Calculated properties

When a surface O atom (bonded to Ga and In, and to Al of the adsorbate; 1.2 Å below the adsorbate-free surface's top heavy atom) beside the adsorbed product of the step O-H* + AlMe3 → O-AlMe2* + CH4 on a-InGaZnO4 functionalized with OH at 6.9 groups/nm² (coverage 0.86 per nm²) is calculated with HSE06 ΔSCF on r2SCAN+rVV10 geometries (remark: its lab check passed, but had no case like this; one small patch, and a learned potential made the glass; the surface is metastable, as it has a lower form; the product may have lower forms), the core-level O 1s binding energy (from the vacuum level of the adsorbate-free surface, calibrated to one measured line) is 535.31 eV and the core-level O 1s binding-energy shift (relative to the substrate's own line) is 0.77 eV. When the formation of acac* and Si(CH3)2* from Si(CH3)2(OC(CH3)(CHC(CH3)(O)))* on the (111) surface of iridium (acac: acetylacetonate) is calculated with optB88-vdW//rev-vdW-DF2 (remark: the same calculation in rev-vdW-DF2 missed its lab check), the activation barrier from the adsorbed reactant is 0.79 eV. We ran r2SCAN on As at the Si position (As_Si) in β-silicon nitride (P63/m) (net spin 1 μB at charge 0 and 0 μB at charge -1, in a metastable form at charge -1) (remark: one charge is never the lowest (negative U); this method missed its lab check) and found that its transition level above valence band (0/-1) is 2.86 eV and its transition level below conduction band (0/-1) is 2.13 eV. When the reaction Ta(CH3)3Cl* → Ta(CH3)2Cl* + CH3* on Al-terminated Al3Ta(110) is calculated with RPBE//rev-vdW-DF2 (remark: this method puts whole depositions too far uphill), the reaction energy (each species adsorbed separately) is -0.01 eV. We ran r2SCAN ΔSCF on r2SCAN+rVV10 geometries on a Co atom (in C7H5CoO2; bonded to 7 C, and to Si of the surface) of reacted CoCp(CO)2 (inserted into a surface Si-O bond) on SiO2 (amorphous, dried, strained and exposed Si, free OH: 1.4/nm²) (coverage 0.69 per nm²) (remark: not checked against measurements; one small patch, and a learned potential made the glass; the surface is metastable, as it has a lower form; other products may be lower; less sure for a transition metal in a compound) and found that its core-level Co 2p3/2 binding-energy shift (relative to Co bonded to 7 C in gaseous CoCp(CO)2) is 0.53 eV, its initial-state part of the Co 2p3/2 shift (relative to Co bonded to 7 C in gaseous CoCp(CO)2) is 1.52 eV and its final-state (screening) part of the Co 2p3/2 shift (relative to Co bonded to 7 C in gaseous CoCp(CO)2) is -0.99 eV. When Si-covered Mo(110) surface (atomic Si adlayer) (1.12 nm² cell) is calculated with rev-vdW-DF2, the mean formation energy per adsorbate (16.9 per nm², against SiH4(g) and H2(g)) is -0.81 eV. When an ordered monolayer of the amine C10H6F17N (R-NH2 → RNH2*, R = 1H,1H,2H,2H-perfluorodecyl) on unmodified Cu2O (111) surface (2.15 molecules per nm², 2 per cell) is calculated with r2SCAN+rVV10 on rev-vdW-DF2 geometries (remark: this kind of calculation missed its lab check; such changes were mostly too negative; a non-stoichiometric surface may be more stable; includes a rearrangement of the surface), the change in work function on coating (the step in the vacuum level, with no band bending) is -1.26 eV. We ran r2SCAN on Rh3ScSi7 (R-3c) (r2SCAN structure) and found that its ballistic conductance per area (across the (0001) plane) is 0.0773 ×10¹⁵ S/m², its ballistic conductance per area (across the (10-10) plane) is 0.135 ×10¹⁵ S/m², its ballistic conductance per area (across the (11-20) plane) is 0.133 ×10¹⁵ S/m² and its ballistic conductance per area (across the (10-11) plane) is 0.132 ×10¹⁵ S/m². When the reaction TiBr4* + Si* → TiBr3* + SiBr* on Si/Ti-terminated C54-TiSi2(131) (axes a < b < c) is calculated with r2SCAN+rVV10//rev-vdW-DF2 (remark: the same calculation in rev-vdW-DF2 missed its lab check), the activation barrier from the separately adsorbed reactants is 1.11 eV. When an O vacancy filled by one H in amorphous In-Ga-Zn oxide, In:Ga:Zn atomic ratio 5:1:3 is calculated with DD-PBE0 (remark: a learned potential made the glass; not checked against measurements; leaves out sites that trap nothing; some of its traps are shallow in r2SCAN, and may ionise in a larger cell), the standard deviation over sites of the transition level (+1/-1) is 0.25 eV and the standard deviation over sites of the transition level (+1/-1, after any downhill hop at each charge) is 0.28 eV. We ran r2SCAN+rVV10//rev-vdW-DF2 on the elementary step AlH2(N(CH3)3)* → AlH(N(CH3)3)* + H* over the Ru(0001) slab (remark: this method puts whole depositions too far uphill) and found that its reaction energy (each species adsorbed separately) is -0.01 eV. We ran HSE06 on r2SCAN geometries on a Ga atom (neighbours O at 1.84, 1.84, 1.87 and 1.89 Å; nearest metal Ga at 3.11 Å; 2.43 Å from the defect) at interstitial H (charge 0; as unbonded H; nearest metals Ga at 2.4 Å, Ga at 2.4 Å, Ga at 2.5 Å, Ga at 2.7 Å and Ga at 3.0 Å) in amorphous-phase Ga2O3 (remark: a learned potential made the glass; this method's Ga and In couplings were 30 to 70% too small in two measured radicals; the isotropic part lacks core polarization; this form is never the stable one in HSE06) and found that its isotropic ⁶⁹Ga hyperfine coupling is -51.1 MHz, its principal ⁶⁹Ga hyperfine value (smallest in size) is -48.0 MHz, its principal ⁶⁹Ga hyperfine value (middle in size) is -52.3 MHz and its principal ⁶⁹Ga hyperfine value (largest in size) is -52.9 MHz. We ran r2SCAN-D4//ωB97X-D3(BJ) on the gas-phase ion-pair formation e⁻ + Si(vinyl)F3 → Si(vinyl)F2⁺ + F⁻ + e⁻ (remark: not checked against measurements) and found that its thermochemical threshold energy at 0 K is 11.11 eV. We ran r2SCAN on r2SCAN+rVV10 geometries on a C atom (in C6H5S; bonded to 2 C and S, and to W of the surface) of reacted PhSH (split into C6H5S (on W) and H (on W)) on bare W(110) (coverage 0.88 per nm²) (remark: other products may be lower) and found that its Bader charge of C (ground state) is -0.34 e, its Bader charge of C (with the core hole, counting its charge) is -1.23 e and its adsorbate's gain of Bader electrons with the core hole (which overstates the charge transfer) is 0.98. We ran PBEsol on perovskite SrTiO3 with 1 Zn for Ti and 2 Nb for Ti in 8 formula units (lowest arrangement found, stress-free, space group P1, pseudocubic axes a ≤ b ≤ c) (remark: not checked against measurements; functionals give different space groups) and found that its lattice constant a is 3.908 Å, its lattice constant b is 3.909 Å, its lattice constant c is 3.968 Å, its volume per formula unit is 60.61 Å³ and its mean bond angle at the anions that join octahedra is 168.7 degrees. We ran rev-vdW-DF2 on CH2CHCHCHCHCHCC adsorbed on Cu(111) and found that its shortest bond from adsorbate C to surface Cu is 1.95 Å and its longest C-C bond length within the adsorbate is 1.44 Å. When the gas-phase dissociation AlH(OEt) → Al(OEt) + H is calculated with r2SCAN-D4//ωB97X-D3(BJ) (remark: not checked against measurements), the bond dissociation energy at 0 K is 1.67 eV. We ran harmonic transition-state theory on optB88-vdW//rev-vdW-DF2 on the reaction NbH2(Cp)* → NbH(Cp)* + H* on Si-terminated NbSi2(10-12) (remark: the same calculation in rev-vdW-DF2 missed its lab check on barriers) and found that its log10 of the backward rate constant in s⁻¹ (300 °C, per site at unit coverages) is 9.5. When the gas-phase dissociation CF3CF2CH3⁻ (much stretched) → CF3CF2CH2 + H⁻ (parent molecule: 1,1,1,2,2-pentafluoropropane) is calculated with ωB97M-V//ωB97X-D3(BJ) (remark: not checked against measurements; the ion is at best metastable), the dissociation energy at 0 K is 2.80 eV. We ran ωB97M-V//ωB97X-D3(BJ) on the gas-phase dissociative ionization e⁻ + ZnEt(iBu) → ZnEt⁺ + iBu + 2 e⁻ (remark: not checked against measurements) and found that its thermochemical threshold energy at 0 K is 9.92 eV. We ran dielectric-dependent r2SCAN hybrid on r2SCAN geometries on the 30° basal-plane Shockley partial in silicon carbide (SiC) (P63mc) (4H polytype, Burgers vector 1/3⟨1-100⟩, line along ⟨11-20⟩, glide plane (0001), core structure: glide set, with its core atoms paired along the line, dipole array with cores 17 Å apart) (remark: the same calculation in HSE06 missed its lab check) and found that its highest filled level above the bulk valence band (over both cores, with a bulk gap of 3.51 eV) is 0.48 eV and its lowest empty level above the bulk valence band (over both cores, with a bulk gap of 3.51 eV) is 3.33 eV. We ran LDA on wurtzite GaN doped with 8.33% Gd on the cation sites (stress-free, one quasi-random Ga44Gd4N48 cell, uniform polarization reversal through the layered hexagonal structure) and found that its spontaneous polarization (half the charge switched along c) is 129.5 μC/cm². When a pair of neutral Cu and Os atoms in vacuum (lowest electronic state found, the interaction energy over the bare nuclei's repulsion) is calculated with scalar-relativistic r2SCAN (remark: not checked against measurements), the screening function (0.8 Å apart) is 0.0107 and the screening function (0.9 Å apart) is 0.00711. When the formation of Mo(NH2)F4* and H* from Mo(NH3)F4* on the Mo/N-terminated β-Mo2N(001) slab is calculated with r2SCAN+rVV10//rev-vdW-DF2 (remark: this method puts whole depositions too far uphill; may include the slab's own magnetism), the reaction energy (each species adsorbed separately) is -0.40 eV.